Simulation summary

According to DFT-HSE06, a vacancy of Si next to interstitial H in 4H-SiC (space group P63mc) (4H polytype, charge 0, spin 3/2, on the hexagonal site of Si, about C3v symmetry, nucleus: C with 1 H at 1.11 Å and 3 Si at 1.87 Å, 3.34 Å from the atom with the most spin) (remark: a state with opposed spins is lower; not HSE06's ground state) has a principal ¹³C hyperfine value (smallest in size) of 5.34 MHz, a principal ¹³C hyperfine value (middle in size) of 5.34 MHz, a principal ¹³C hyperfine value (largest in size) of 10.3 MHz and a core-polarization part of the isotropic ¹³C hyperfine coupling of -1.96 MHz.